First-principles data

TiBr₄ on the (0001) face of low-quartz SiO₂ bearing 9.7 geminal silanol groups per nm², undissociated, 0.70 molecules/nm²; r2SCAN+rVV10; shortest bond length between an Ti atom of the adsorbate and an O atom of the surface: 2.28 Å; min. d(H···Br), H-bond with surface O-H as the donor: 2.54 Å; largest change in bromine-titanium bond length on adsorption: 0.062 Å
TiCl4 adsorbed on Ru(0001), with a quarter layer of O in hcp hollows (2×2), coverage 0.99 per nm², intact; vdW-DF2 (remark: partly dissociated, with a bond stretched by over 18%; at best metastable, as a reacted form is lower in r2SCAN+rVV10; a bond of the surface opens); shortest bond length between an Ti atom of the adsorbate and an O atom of the surface: 1.74 Å
Ti(NMe2)4 adsorbed on bare β-Ga2O3(010), undissociated, 0.73 molecules/nm²; r2SCAN+rVV10 (remark: partly dissociated, with a bond stretched by over 18%; the surface is metastable, as it has a lower form; a bond of the surface opens); shortest bond length between an Ti atom of the adsorbate and an O atom of the surface: 2.03 Å; shortest bond length between an N atom of the adsorbate and an Ga atom of the surface: 1.88 Å; largest change in titanium-nitrogen bond length on adsorption: 0.454 Å; largest change in carbon-nitrogen bond length on adsorption: 0.046 Å
TiI₄ on a (2×2)-O overlayer at fcc hollows on Ir(111), θ_O = 1/4 ML, undissociated, 0.98 molecules/nm²; rev-vdW-DF2 (remark: at best metastable, as a reacted form is lower in r2SCAN+rVV10; a bond of the surface opens); shortest bond length between an Ti atom of the adsorbate and an O atom of the surface: 1.74 Å
TiF4 adsorbed on bare anatase TiO2(101), coverage 0.86 per nm², intact; r2SCAN+rVV10; shortest bond length between an Ti atom of the adsorbate and an O atom of the surface: 2.18 Å; shortest bond length between an F atom of the adsorbate and an Ti atom of the surface: 2.13 Å; largest change in titanium-fluorine bond length on adsorption: 0.141 Å
TiCl₄ adsorbate on TiN(111) with a mixed O/O-H termination (2:1) that completely fills the next-layer N sites, undissociated, 1.08 molecules/nm²; rev-vdW-DF2 (remark: an idealized termination); shortest bond length between an Ti atom of the adsorbate and an O atom of the surface: 1.91 Å
Ti(OiPr)4 adsorbed on Mo(110), with half a layer of O in threefold hollows (2×1), undissociated, 0.55 molecules/nm²; rev-vdW-DF2 (remark: at best metastable, as a reacted form is lower in r2SCAN+rVV10); shortest bond length between an Ti atom of the adsorbate and an O atom of the surface: 2.10 Å